Relaxed structures from a DFT study of ZnEt2 adsorbed on bare WC(0001), ending in W

They can include metastable forms and reference structures, such as a clean host or a free molecule. Learned potentials proposed many of the starting structures, and made any amorphous part.

A slab (C40H10W48Zn), relaxed in r2SCAN+rVV10 with the first 36 atoms held:
99
Lattice="10.0706 0 0 -5.0353 8.7213 0 0 0 32" pbc="T T F"
W 0 0 5
W 5.035 0 5
W 2.518 1.454 5
W 7.553 1.454 5
W 0 2.907 5
W 5.035 2.907 5
W -2.518 4.361 5
W 2.518 4.361 5
W 0 5.814 5
W 5.035 5.814 5
W -2.518 7.268 5
W 2.518 7.268 5
C 1.679 0 6.416
C 6.714 0 6.416
C -0.839 1.454 6.416
C 4.196 1.454 6.416
C 1.679 2.907 6.416
C 6.714 2.907 6.416
C -0.839 4.361 6.416
C 4.196 4.361 6.416
C -3.357 5.814 6.416
C 1.679 5.814 6.416
C -0.839 7.268 6.416
C 4.196 7.268 6.416
W 0 0 7.833
W 5.035 0 7.833
W 2.518 1.454 7.833
W 7.553 1.454 7.833
W 0 2.907 7.833
W 5.035 2.907 7.833
W -2.518 4.361 7.833
W 2.518 4.361 7.833
W 0 5.814 7.833
W 5.035 5.814 7.833
W -2.518 7.268 7.833
W 2.518 7.268 7.833
C 1.678 0 9.251
C 6.715 0.003 9.252
C -0.841 1.455 9.252
C 4.197 1.456 9.253
C 1.679 2.909 9.25
C 6.713 2.91 9.258
C -0.842 4.361 9.253
C 4.199 4.359 9.255
C 1.679 5.815 9.251
C 6.714 5.811 9.255
C -0.84 7.269 9.25
C 4.197 7.267 9.252
W 5.036 0.002 10.667
W 10.069 -0.001 10.668
W 2.517 1.454 10.667
W 7.55 1.459 10.676
W -0.002 2.908 10.668
W 5.036 2.908 10.68
W 2.52 4.36 10.668
W 7.552 4.361 10.681
W -0.001 5.815 10.667
W 5.038 5.81 10.675
W -2.518 7.265 10.668
W 2.519 7.269 10.668
C 4.192 1.447 12.098
C 9.231 1.452 12.099
C 1.675 2.906 12.096
C 6.706 2.921 12.142
C -0.836 4.359 12.101
C 4.199 4.353 12.112
C 1.68 5.814 12.093
C 6.716 5.806 12.114
C -0.839 7.269 12.096
C 4.197 7.262 12.103
C -3.361 8.718 12.094
C 1.678 8.72 12.099
W 2.504 1.441 13.447
W 2.508 4.37 13.449
W 0.02 5.82 13.447
W -2.525 7.282 13.448
W 10.066 0 13.457
W 7.562 1.438 13.454
W 0.012 2.907 13.455
W 4.99 2.882 13.514
W -2.476 4.385 13.524
W 5.027 5.824 13.465
W 2.518 7.271 13.457
W -0.007 8.711 13.454
Zn 6.384 3.453 15.602
H -1.638 5.278 15.637
H 3.804 2.578 15.733
H 5.125 0.467 16.142
H -0.458 3.112 16.172
C 4.729 2.6 16.33
C -2.123 4.511 16.267
C 5 1.227 16.927
C -1.065 3.635 16.924
H -2.679 5.115 16.997
H 4.514 3.355 17.099
H 5.918 1.196 17.521
H -0.374 4.22 17.54
H 4.177 0.889 17.565
H -1.498 2.855 17.556

A slab (C40H10W48Zn), relaxed in r2SCAN+rVV10 with the first 36 atoms held:
99
Lattice="10.0706 0 0 -5.0353 8.7213 0 0 0 32" pbc="T T F"
W 0 0 5
W 5.035 0 5
W 2.518 1.454 5
W 7.553 1.454 5
W 0 2.907 5
W 5.035 2.907 5
W -2.518 4.361 5
W 2.518 4.361 5
W 0 5.814 5
W 5.035 5.814 5
W -2.518 7.268 5
W 2.518 7.268 5
C 1.679 0 6.416
C 6.714 0 6.416
C -0.839 1.454 6.416
C 4.196 1.454 6.416
C 1.679 2.907 6.416
C 6.714 2.907 6.416
C -0.839 4.361 6.416
C 4.196 4.361 6.416
C -3.357 5.814 6.416
C 1.679 5.814 6.416
C -0.839 7.268 6.416
C 4.196 7.268 6.416
W 0 0 7.833
W 5.035 0 7.833
W 2.518 1.454 7.833
W 7.553 1.454 7.833
W 0 2.907 7.833
W 5.035 2.907 7.833
W -2.518 4.361 7.833
W 2.518 4.361 7.833
W 0 5.814 7.833
W 5.035 5.814 7.833
W -2.518 7.268 7.833
W 2.518 7.268 7.833
C 1.679 0 9.255
C 6.714 0 9.254
C -0.837 1.454 9.255
C 4.198 1.454 9.254
C 1.678 2.91 9.257
C 6.714 2.908 9.254
C -0.838 4.363 9.258
C 4.193 4.363 9.257
C -3.357 5.814 9.258
C 1.678 5.813 9.261
C -0.839 7.266 9.258
C 4.194 7.266 9.255
W 2.52 1.456 10.665
W 7.555 1.454 10.664
W 0.004 2.91 10.672
W 5.033 2.908 10.666
W -2.516 4.361 10.67
W 2.516 4.362 10.675
W -0.001 5.813 10.677
W 5.031 5.814 10.672
W -2.517 7.267 10.671
W 2.518 7.268 10.67
W 0.002 8.719 10.668
W 5.035 8.72 10.665
C 1.673 0.007 12.096
C 6.71 0.002 12.103
C -0.836 1.45 12.103
C 4.199 1.455 12.103
C 1.68 2.906 12.114
C 6.709 2.893 12.094
C -0.835 4.358 12.118
C 4.187 4.361 12.117
C 1.685 5.805 12.121
C 6.708 5.812 12.111
C -0.837 7.27 12.117
C 4.189 7.262 12.108
W 2.508 1.444 13.447
W 5.053 2.916 13.447
W 5.031 0.026 13.451
W 7.553 1.447 13.452
W 0.003 2.868 13.458
W 7.548 4.338 13.457
W 2.518 4.363 13.518
W -0.019 5.809 13.499
W 5.054 5.805 13.459
W -2.52 7.283 13.462
W 2.532 7.285 13.473
W -5.031 8.714 13.451
C 1.727 5.84 15.113
H 0.626 5.957 15.436
H 2.768 3.855 15.528
H 2.141 6.843 15.464
Zn -1.833 5.789 15.653
C 2.326 4.766 16.033
H 3.154 5.172 16.614
H 1.558 4.341 16.681
H 5.973 4.553 17.288
H 5.695 6.289 17.251
C -2.287 5.741 17.555
C 6.284 5.502 17.733
H -1.706 4.95 18.04
H -1.984 6.688 18.011
H 5.994 5.479 18.79

A slab (C40H10W48Zn), relaxed in r2SCAN+rVV10 with the first 36 atoms held:
99
Lattice="10.0706 0 0 -5.0353 8.7213 0 0 0 32" pbc="T T F"
W 0 0 5
W 5.035 0 5
W 2.518 1.454 5
W 7.553 1.454 5
W 0 2.907 5
W 5.035 2.907 5
W -2.518 4.361 5
W 2.518 4.361 5
W 0 5.814 5
W 5.035 5.814 5
W -2.518 7.268 5
W 2.518 7.268 5
C 1.679 0 6.416
C 6.714 0 6.416
C -0.839 1.454 6.416
C 4.196 1.454 6.416
C 1.679 2.907 6.416
C 6.714 2.907 6.416
C -0.839 4.361 6.416
C 4.196 4.361 6.416
C -3.357 5.814 6.416
C 1.679 5.814 6.416
C -0.839 7.268 6.416
C 4.196 7.268 6.416
W 0 0 7.833
W 5.035 0 7.833
W 2.518 1.454 7.833
W 7.553 1.454 7.833
W 0 2.907 7.833
W 5.035 2.907 7.833
W -2.518 4.361 7.833
W 2.518 4.361 7.833
W 0 5.814 7.833
W 5.035 5.814 7.833
W -2.518 7.268 7.833
W 2.518 7.268 7.833
C 1.679 0 9.254
C 6.713 0.003 9.255
C -0.84 1.454 9.254
C 4.2 1.456 9.257
C 1.678 2.906 9.254
C 6.713 2.909 9.261
C -0.841 4.362 9.258
C 4.198 4.36 9.257
C -3.356 5.813 9.259
C 1.678 5.814 9.255
C -0.84 7.268 9.258
C 4.196 7.266 9.255
W 5.036 0.004 10.671
W 2.52 1.456 10.666
W 7.553 1.453 10.67
W -0.003 2.907 10.668
W 5.037 2.908 10.676
W -2.518 4.362 10.677
W 2.518 4.358 10.665
W -0.001 5.815 10.671
W 5.036 5.81 10.672
W -2.518 7.267 10.671
W 2.517 7.27 10.665
W 5.034 8.72 10.664
C 1.67 0.008 12.094
C 6.713 0.006 12.107
C -0.835 1.452 12.102
C 4.201 1.459 12.117
C 1.678 2.902 12.104
C 6.702 2.902 12.121
C -0.839 4.354 12.116
C 4.193 4.358 12.114
C 1.686 5.813 12.095
C 6.709 5.808 12.12
C -0.839 7.27 12.111
C 4.192 7.264 12.104
W 2.517 1.433 13.447
W 2.513 4.373 13.447
W 10.067 0.003 13.451
W 7.56 1.429 13.472
W 0.025 2.895 13.451
W 5.037 2.905 13.518
W -2.512 4.376 13.5
W 0.013 5.807 13.461
W 4.999 5.83 13.459
W -2.534 7.282 13.457
W 2.509 7.266 13.451
W -0.017 8.709 13.458
C 6.711 2.846 15.112
H 7.364 3.742 15.434
H 7.37 1.986 15.465
H 4.472 2.948 15.528
Zn -1.621 5.957 15.653
C 5.482 2.868 16.032
H 5.415 1.946 16.61
H 5.502 3.743 16.683
H 0.202 7.855 17.168
H -1.407 8.565 17.223
C -1.387 6.407 17.544
C -0.768 7.8 17.674
H -0.749 5.649 18.008
H -2.358 6.363 18.045
H -0.606 8.082 18.721

A slab (C40H10W48Zn), relaxed in r2SCAN+rVV10 with the first 36 atoms held:
99
Lattice="10.0706 0 0 -5.0353 8.7213 0 0 0 32" pbc="T T F"
W 0 0 5
W 5.035 0 5
W 2.518 1.454 5
W 7.553 1.454 5
W 0 2.907 5
W 5.035 2.907 5
W -2.518 4.361 5
W 2.518 4.361 5
W 0 5.814 5
W 5.035 5.814 5
W -2.518 7.268 5
W 2.518 7.268 5
C 1.679 0 6.416
C 6.714 0 6.416
C -0.839 1.454 6.416
C 4.196 1.454 6.416
C 1.679 2.907 6.416
C 6.714 2.907 6.416
C -0.839 4.361 6.416
C 4.196 4.361 6.416
C -3.357 5.814 6.416
C 1.679 5.814 6.416
C -0.839 7.268 6.416
C 4.196 7.268 6.416
W 0 0 7.833
W 5.035 0 7.833
W 2.518 1.454 7.833
W 7.553 1.454 7.833
W 0 2.907 7.833
W 5.035 2.907 7.833
W -2.518 4.361 7.833
W 2.518 4.361 7.833
W 0 5.814 7.833
W 5.035 5.814 7.833
W -2.518 7.268 7.833
W 2.518 7.268 7.833
C 6.714 0 9.255
C -0.837 1.454 9.255
C 4.198 1.454 9.254
C 1.679 2.908 9.255
C 6.714 2.908 9.254
C -0.842 4.363 9.255
C 4.196 4.363 9.258
C -3.358 5.816 9.261
C 1.679 5.815 9.258
C -0.843 7.266 9.257
C 4.198 7.266 9.259
C -3.357 8.72 9.257
W 2.52 1.452 10.665
W 7.555 1.454 10.664
W -0.001 2.909 10.665
W 5.037 2.91 10.668
W -2.517 4.361 10.669
W 2.518 4.362 10.671
W -0.004 5.816 10.672
W 5.034 5.816 10.677
W -2.519 7.267 10.676
W 2.52 7.268 10.671
W -5.031 8.719 10.672
W -0.002 8.72 10.665
C 6.709 0.01 12.094
C 4.199 1.45 12.103
C -0.837 1.454 12.103
C 1.672 2.896 12.095
C 6.711 2.901 12.103
C -0.846 4.363 12.107
C 4.198 4.355 12.116
C -3.351 5.821 12.121
C 1.673 5.813 12.111
C -0.849 7.265 12.118
C 4.2 7.267 12.119
C -3.355 8.72 12.115
W 2.509 1.462 13.447
W 0.017 8.711 13.447
W 0.003 0.038 13.458
W 7.551 1.458 13.452
W 0.004 2.913 13.452
W 5.031 2.879 13.452
W -2.502 4.341 13.472
W 2.515 4.343 13.461
W 0.019 5.821 13.459
W 5.016 5.816 13.499
W -2.519 7.263 13.518
W 2.512 7.287 13.458
C -3.308 5.784 15.112
H 5.662 5.665 15.436
H 7.178 4.782 15.464
H -2.27 7.771 15.528
Zn 3.2 5.829 15.654
C -2.711 6.859 16.032
H -1.883 6.454 16.613
H -3.48 7.283 16.68
H 0.67 5.186 17.215
H 0.855 6.935 17.267
C 2.723 5.844 17.551
C 1.21 6 17.71
H 3.071 4.912 18.007
H 3.254 6.663 18.046
H 0.905 6 18.763

A slab (C40H10W48Zn), relaxed in r2SCAN+rVV10 with the first 36 atoms held:
99
Lattice="10.0706 0 0 -5.0353 8.7213 0 0 0 32" pbc="T T F"
W 0 0 5
W 5.035 0 5
W 2.518 1.454 5
W 7.553 1.454 5
W 0 2.907 5
W 5.035 2.907 5
W -2.518 4.361 5
W 2.518 4.361 5
W 0 5.814 5
W 5.035 5.814 5
W -2.518 7.268 5
W 2.518 7.268 5
C 1.679 0 6.416
C 6.714 0 6.416
C -0.839 1.454 6.416
C 4.196 1.454 6.416
C 1.679 2.907 6.416
C 6.714 2.907 6.416
C -0.839 4.361 6.416
C 4.196 4.361 6.416
C -3.357 5.814 6.416
C 1.679 5.814 6.416
C -0.839 7.268 6.416
C 4.196 7.268 6.416
W 0 0 7.833
W 5.035 0 7.833
W 2.518 1.454 7.833
W 7.553 1.454 7.833
W 0 2.907 7.833
W 5.035 2.907 7.833
W -2.518 4.361 7.833
W 2.518 4.361 7.833
W 0 5.814 7.833
W 5.035 5.814 7.833
W -2.518 7.268 7.833
W 2.518 7.268 7.833
C 1.68 0 9.254
C 6.716 0.001 9.255
C -0.839 1.456 9.257
C 4.196 1.454 9.255
C 1.676 2.91 9.257
C 6.715 2.909 9.258
C -0.84 4.36 9.261
C 4.196 4.361 9.258
C -3.357 5.813 9.258
C 1.676 5.813 9.255
C -0.839 7.268 9.254
C 4.197 7.268 9.255
W 0.003 0.002 10.665
W 5.037 0 10.664
W 2.516 1.455 10.666
W 7.556 1.456 10.672
W -0.001 2.908 10.675
W 5.037 2.907 10.671
W 2.513 4.36 10.672
W 7.552 4.359 10.677
W 0.001 5.815 10.67
W 5.035 5.814 10.671
W -2.515 7.266 10.668
W 2.517 7.266 10.665
C 1.681 0.001 12.103
C 4.191 1.44 12.094
C -0.838 1.452 12.114
C 1.669 2.907 12.117
C 6.718 2.905 12.118
C -0.833 4.351 12.121
C 4.191 4.358 12.111
C -3.355 5.816 12.116
C 1.671 5.808 12.108
C -0.843 7.27 12.103
C 4.191 7.275 12.096
C 1.681 8.718 12.103
W 2.535 1.462 13.447
W 5.026 8.711 13.447
W 7.556 1.414 13.458
W 0 2.909 13.517
W 5.03 2.885 13.458
W 2.536 4.351 13.459
W 7.535 4.355 13.498
W 0.014 5.831 13.473
W 5.033 5.828 13.463
W -2.522 7.294 13.451
W 2.522 7.26 13.451
W -0.001 8.715 13.452
C -0.793 4.384 15.112
H -1.894 4.503 15.435
H 0.25 2.399 15.526
H -0.376 5.385 15.465
Zn 5.736 4.336 15.654
C -0.202 3.305 16.032
H 0.618 3.708 16.626
H -0.977 2.874 16.668
H 3.207 4.31 17.342
H 3.866 2.684 17.443
C 5.373 4.261 17.574
C 3.974 3.701 17.831
H 5.469 5.275 17.978
H 6.137 3.649 18.064
H 3.732 3.672 18.899

A slab (C40H10W48Zn), relaxed in r2SCAN+rVV10 with the first 36 atoms held:
99
Lattice="10.0706 0 0 -5.0353 8.7213 0 0 0 32" pbc="T T F"
W 0 0 5
W 5.035 0 5
W 2.518 1.454 5
W 7.553 1.454 5
W 0 2.907 5
W 5.035 2.907 5
W -2.518 4.361 5
W 2.518 4.361 5
W 0 5.814 5
W 5.035 5.814 5
W -2.518 7.268 5
W 2.518 7.268 5
C 1.679 0 6.416
C 6.714 0 6.416
C -0.839 1.454 6.416
C 4.196 1.454 6.416
C 1.679 2.907 6.416
C 6.714 2.907 6.416
C -0.839 4.361 6.416
C 4.196 4.361 6.416
C -3.357 5.814 6.416
C 1.679 5.814 6.416
C -0.839 7.268 6.416
C 4.196 7.268 6.416
W 0 0 7.833
W 5.035 0 7.833
W 2.518 1.454 7.833
W 7.553 1.454 7.833
W 0 2.907 7.833
W 5.035 2.907 7.833
W -2.518 4.361 7.833
W 2.518 4.361 7.833
W 0 5.814 7.833
W 5.035 5.814 7.833
W -2.518 7.268 7.833
W 2.518 7.268 7.833
C 1.679 -0.001 9.251
C 6.714 0.002 9.252
C -0.841 1.455 9.252
C 4.197 1.454 9.252
C 1.678 2.909 9.251
C 6.715 2.91 9.258
C -0.842 4.362 9.255
C 4.198 4.36 9.253
C -3.356 5.812 9.256
C 1.678 5.815 9.252
C -0.839 7.268 9.252
C 4.197 7.267 9.252
W 5.036 0 10.668
W 10.07 0 10.666
W 2.517 1.453 10.666
W 7.551 1.458 10.675
W -0.002 2.91 10.67
W 5.037 2.908 10.675
W -2.518 4.362 10.684
W 2.519 4.361 10.667
W -0.002 5.815 10.671
W 5.038 5.812 10.674
W -2.517 7.265 10.669
W 2.518 7.269 10.669
C 4.19 1.441 12.092
C -0.839 1.452 12.096
C 1.675 2.906 12.097
C 6.717 2.924 12.134
C -0.842 4.359 12.111
C 4.195 4.359 12.101
C 1.678 5.813 12.097
C 6.717 5.805 12.116
C -0.838 7.27 12.104
C 4.197 7.263 12.102
C -3.36 8.717 12.094
C 1.676 8.718 12.1
W -2.53 7.287 13.447
W 5.031 -0.001 13.466
W 10.068 0 13.453
W 7.564 1.435 13.454
W 2.51 1.452 13.451
W 0.012 2.902 13.456
W 4.991 2.888 13.467
W 2.516 4.359 13.453
W 0.027 5.816 13.451
W 5.029 5.825 13.463
W 2.519 7.271 13.458
W -2.494 4.383 13.558
H -1.646 5.244 15.399
Zn 6.46 3.185 15.613
H 4.858 0.315 15.857
C -2.289 4.654 16.105
H 6.265 6.188 16.411
H 4.171 2.581 16.666
H -1.545 4.079 16.667
C 5.277 0.724 16.801
C 5.197 2.24 16.823
H 6.296 0.341 16.881
C -3.052 5.64 16.986
H -2.385 6.385 17.436
H 4.677 0.262 17.594
H 5.506 2.623 17.805
H 6.499 5.131 17.801

A slab (C40H10W48Zn), relaxed in r2SCAN+rVV10 with the first 36 atoms held:
99
Lattice="10.0706 0 0 -5.0353 8.7213 0 0 0 32" pbc="T T F"
W 0 0 5
W 5.035 0 5
W 2.518 1.454 5
W 7.553 1.454 5
W 0 2.907 5
W 5.035 2.907 5
W -2.518 4.361 5
W 2.518 4.361 5
W 0 5.814 5
W 5.035 5.814 5
W -2.518 7.268 5
W 2.518 7.268 5
C 1.679 0 6.416
C 6.714 0 6.416
C -0.839 1.454 6.416
C 4.196 1.454 6.416
C 1.679 2.907 6.416
C 6.714 2.907 6.416
C -0.839 4.361 6.416
C 4.196 4.361 6.416
C -3.357 5.814 6.416
C 1.679 5.814 6.416
C -0.839 7.268 6.416
C 4.196 7.268 6.416
W 0 0 7.833
W 5.035 0 7.833
W 2.518 1.454 7.833
W 7.553 1.454 7.833
W 0 2.907 7.833
W 5.035 2.907 7.833
W -2.518 4.361 7.833
W 2.518 4.361 7.833
W 0 5.814 7.833
W 5.035 5.814 7.833
W -2.518 7.268 7.833
W 2.518 7.268 7.833
C 1.678 0.001 9.256
C 6.715 0.001 9.254
C -0.839 1.454 9.26
C 4.196 1.455 9.256
C 1.676 2.908 9.257
C 6.715 2.907 9.258
C -0.84 4.359 9.257
C 4.197 4.361 9.258
C -3.356 5.814 9.258
C 1.678 5.813 9.255
C -0.84 7.269 9.255
C 4.197 7.268 9.255
W 0.003 0 10.669
W 5.036 0.001 10.665
W 2.514 1.456 10.67
W 7.552 1.454 10.671
W -0.001 2.907 10.674
W 5.037 2.907 10.672
W -2.515 4.358 10.674
W 2.515 4.361 10.669
W 0 5.813 10.666
W 5.037 5.814 10.671
W -2.517 7.27 10.668
W 2.518 7.269 10.665
C 1.679 0.004 12.11
C 4.19 1.443 12.097
C -0.835 1.456 12.117
C 1.668 2.907 12.118
C 6.718 2.9 12.115
C -0.829 4.354 12.111
C 4.193 4.359 12.115
C -3.355 5.817 12.11
C 1.674 5.811 12.103
C -0.84 7.271 12.104
C 4.187 7.276 12.098
C 1.681 8.715 12.105
W -0.015 5.82 13.447
W 2.509 7.247 13.447
W 5.044 0.002 13.453
W 7.534 1.449 13.476
W 2.547 1.466 13.456
W -0.008 2.901 13.518
W 5.032 2.894 13.466
W -2.506 4.387 13.462
W 2.519 4.354 13.452
W 5.023 5.838 13.463
W -2.514 7.278 13.457
W -5.019 8.695 13.473
C 9.213 1.415 15.122
H 9.667 0.419 15.449
H 8.14 1.269 15.47
H 0.304 3.349 15.515
Zn 5.885 4.388 15.639
C -0.237 2.494 16.024
H -1.005 2.991 16.617
H 0.536 2.063 16.661
H -1.95 5.644 17.36
H -3.307 6.751 17.373
C 6.178 4.658 17.556
C -2.933 5.82 17.806
H 6.558 3.727 17.99
H 5.205 4.846 18.019
H -2.778 5.998 18.876

A slab (C40H10W48Zn), relaxed in rev-vdW-DF2 with the first 36 atoms held:
99
Lattice="10.1008 0 0 -5.0504 8.7475 0 0 0 32.096" pbc="T T F"
W 0 0 5.015
W 5.05 0 5.015
W 2.526 1.458 5.015
W 7.576 1.458 5.015
W 0 2.916 5.015
W 5.05 2.916 5.015
W -2.526 4.374 5.015
W 2.526 4.374 5.015
W 0 5.831 5.015
W 5.05 5.831 5.015
W -2.526 7.29 5.015
W 2.526 7.29 5.015
C 1.684 0 6.435
C 6.734 0 6.435
C -0.842 1.458 6.435
C 4.209 1.458 6.435
C 1.684 2.916 6.435
C 6.734 2.916 6.435
C -0.841 4.374 6.435
C 4.209 4.374 6.435
C -3.367 5.831 6.435
C 1.684 5.831 6.435
C -0.842 7.29 6.435
C 4.209 7.29 6.435
W 0 0 7.856
W 5.05 0 7.856
W 2.526 1.458 7.856
W 7.576 1.458 7.856
W 0 2.916 7.856
W 5.05 2.916 7.856
W -2.526 4.374 7.856
W 2.526 4.374 7.856
W 0 5.831 7.856
W 5.05 5.831 7.856
W -2.526 7.29 7.856
W 2.526 7.29 7.856
C 1.683 0 9.279
C 6.735 0.002 9.28
C 4.21 1.46 9.281
C 9.257 1.459 9.28
C 1.684 2.917 9.278
C 6.733 2.918 9.286
C -0.844 4.374 9.281
C 4.212 4.373 9.283
C 1.685 5.832 9.279
C 6.734 5.829 9.283
C -0.842 7.29 9.278
C 4.21 7.289 9.28
W 5.051 0.002 10.7
W 10.099 0 10.7
W 2.525 1.459 10.7
W 7.573 1.463 10.709
W -0.001 2.917 10.701
W 5.051 2.917 10.712
W 2.528 4.373 10.701
W 7.574 4.374 10.713
W -0.001 5.832 10.7
W 5.053 5.828 10.708
W -2.526 7.287 10.701
W 2.527 7.291 10.7
C -0.842 1.457 12.135
C 4.206 1.452 12.135
C 1.681 2.915 12.134
C -0.839 4.372 12.138
C 4.212 4.366 12.149
C 1.685 5.832 12.131
C -0.842 7.29 12.133
C 4.209 7.285 12.14
C -3.371 8.745 12.131
C 1.683 8.746 12.135
C 6.726 2.93 12.178
C 6.737 5.823 12.151
W 10.097 0 13.497
W 2.512 1.447 13.487
W 7.585 1.441 13.494
W 0.012 2.915 13.496
W 2.516 4.383 13.489
W 0.019 5.839 13.486
W 5.043 5.842 13.505
W -2.531 7.304 13.489
W 2.526 7.293 13.497
W -0.006 8.737 13.494
W 5.009 2.893 13.551
W -2.488 4.397 13.562
Zn 6.398 3.468 15.669
H -1.632 5.288 15.683
H 3.814 2.585 15.79
H 5.144 0.453 16.159
H -0.443 3.095 16.166
C -2.102 4.511 16.325
C 4.738 2.589 16.402
C -1.03 3.622 16.946
C 5.005 1.199 16.969
H -2.644 5.112 17.08
H 4.523 3.333 17.192
H -0.31 4.202 17.548
H 4.166 0.839 17.59
H 5.921 1.154 17.579
H -1.45 2.833 17.59

A slab (C40H10W48Zn), relaxed in vdW-DF2 with the first 36 atoms held:
99
Lattice="10.3133 0 0 -5.1566 8.9315 0 0 0 32.7712" pbc="T T F"
W 0 0 5.12
W 5.156 0 5.12
W 2.579 1.489 5.12
W 7.735 1.489 5.12
W 0 2.977 5.12
W 5.156 2.977 5.12
W -2.579 4.466 5.12
W 2.579 4.466 5.12
W 0 5.954 5.12
W 5.156 5.954 5.12
W -2.579 7.443 5.12
W 2.579 7.443 5.12
C 1.719 0 6.571
C 6.876 0 6.571
C -0.859 1.489 6.571
C 4.297 1.489 6.571
C 1.719 2.977 6.571
C 6.876 2.977 6.571
C -0.859 4.466 6.571
C 4.297 4.466 6.571
C -3.438 5.954 6.571
C 1.72 5.954 6.571
C -0.859 7.443 6.571
C 4.297 7.443 6.571
W 0 0 8.022
W 5.156 0 8.022
W 2.579 1.489 8.022
W 7.735 1.489 8.022
W 0 2.977 8.022
W 5.156 2.977 8.022
W -2.579 4.466 8.022
W 2.579 4.466 8.022
W 0 5.954 8.022
W 5.156 5.954 8.022
W -2.579 7.443 8.022
W 2.579 7.443 8.022
C 1.719 0 9.472
C 6.876 0.002 9.472
C -0.861 1.49 9.472
C 4.298 1.491 9.473
C 1.719 2.979 9.471
C 6.875 2.979 9.479
C -0.862 4.466 9.474
C 4.3 4.465 9.475
C -3.437 5.952 9.475
C 1.72 5.955 9.472
C -0.86 7.444 9.471
C 4.298 7.443 9.473
W -0.001 0 10.921
W 5.157 0.001 10.92
W 2.578 1.489 10.92
W 7.733 1.492 10.928
W -0.001 2.978 10.921
W 5.158 2.978 10.932
W -2.579 4.466 10.934
W 2.58 4.466 10.921
W -0.001 5.955 10.92
W 5.159 5.952 10.927
W -2.579 7.441 10.921
W 2.579 7.444 10.921
C 4.293 1.482 12.382
C 9.453 1.486 12.384
C 1.717 2.976 12.382
C 6.871 2.987 12.423
C -0.857 4.463 12.387
C 4.299 4.462 12.394
C 6.876 5.948 12.397
C 1.719 5.954 12.382
C -0.86 7.443 12.382
C 4.297 7.44 12.387
C -3.441 8.929 12.381
C 1.718 8.93 12.384
W 10.31 0.001 13.773
W 2.571 1.483 13.768
W 7.744 1.47 13.774
W 0.01 2.975 13.771
W 5.12 2.962 13.813
W -2.55 4.488 13.831
W 2.571 4.47 13.769
W 0.013 5.959 13.767
W 5.148 5.967 13.779
W 2.577 7.447 13.774
W -2.582 7.454 13.768
W -0.004 8.922 13.769
Zn 6.49 3.617 16.062
H -1.658 5.368 16.4
H 3.985 2.65 16.61
H 5.461 0.599 16.915
H -0.636 3.095 16.891
C -2.216 4.613 16.953
C 4.946 2.72 17.119
C -1.26 3.613 17.628
C 5.363 1.358 17.7
H -2.82 5.162 17.686
H 4.83 3.478 17.903
H 6.324 1.405 18.221
H 8.519 2.842 18.192
H -0.583 4.12 18.325
H 4.62 0.987 18.416

A slab (C40H10W48Zn), relaxed in rev-vdW-DF2 with the first 36 atoms held:
99
Lattice="10.1008 0 0 -5.0504 8.7475 0 0 0 32.096" pbc="T T F"
W 0 0 5.015
W 5.05 0 5.015
W 2.526 1.458 5.015
W 7.576 1.458 5.015
W 0 2.916 5.015
W 5.05 2.916 5.015
W -2.526 4.374 5.015
W 2.526 4.374 5.015
W 0 5.831 5.015
W 5.05 5.831 5.015
W -2.526 7.29 5.015
W 2.526 7.29 5.015
C 1.684 0 6.435
C 6.734 0 6.435
C -0.842 1.458 6.435
C 4.209 1.458 6.435
C 1.684 2.916 6.435
C 6.734 2.916 6.435
C -0.841 4.374 6.435
C 4.209 4.374 6.435
C -3.367 5.831 6.435
C 1.684 5.831 6.435
C -0.842 7.29 6.435
C 4.209 7.29 6.435
W 0 0 7.856
W 5.05 0 7.856
W 2.526 1.458 7.856
W 7.576 1.458 7.856
W 0 2.916 7.856
W 5.05 2.916 7.856
W -2.526 4.374 7.856
W 2.526 4.374 7.856
W 0 5.831 7.856
W 5.05 5.831 7.856
W -2.526 7.29 7.856
W 2.526 7.29 7.856
C 1.684 0.001 9.283
C 6.735 0.001 9.281
C -0.841 1.459 9.286
C 4.209 1.459 9.283
C 1.681 2.916 9.284
C 6.735 2.916 9.286
C -0.843 4.372 9.284
C 4.209 4.373 9.286
C -3.366 5.832 9.286
C 1.683 5.83 9.282
C -0.842 7.29 9.282
C 4.21 7.289 9.282
W 0.003 0 10.701
W 5.051 0.001 10.698
W 2.522 1.46 10.703
W 7.575 1.458 10.704
W 0 2.915 10.706
W 5.052 2.916 10.706
W -2.523 4.372 10.708
W 2.522 4.374 10.703
W 0 5.83 10.7
W 5.052 5.832 10.704
W -2.525 7.292 10.702
W 2.526 7.291 10.698
C 1.683 0.004 12.146
C 4.205 1.449 12.134
C -0.832 4.366 12.148
C -3.366 5.835 12.147
C 1.678 5.829 12.14
C -0.842 7.293 12.141
C 4.2 7.297 12.135
C 1.687 8.741 12.141
C -0.838 1.459 12.15
C 1.672 2.915 12.155
C 6.738 2.908 12.152
C 4.205 4.373 12.151
W 5.061 0.003 13.493
W 2.556 1.471 13.496
W 7.558 1.454 13.516
W 5.049 2.906 13.508
W -2.516 4.399 13.505
W 2.525 4.369 13.493
W -0.014 5.838 13.488
W 5.039 5.854 13.505
W -2.521 7.301 13.497
W 2.517 7.269 13.488
W -5.032 8.722 13.513
W -0.01 2.907 13.557
C 9.246 1.418 15.159
H 9.696 0.406 15.485
H 8.161 1.276 15.511
H 0.316 3.36 15.552
Zn 5.892 4.409 15.711
C -0.221 2.489 16.065
H 0.57 2.05 16.69
H -0.982 2.986 16.682
H -1.868 5.411 17.502
H -3.12 6.654 17.555
C 6.189 4.612 17.655
C -2.841 5.666 17.953
H 6.473 3.624 18.053
H 5.225 4.881 18.115
H -2.675 5.786 19.038
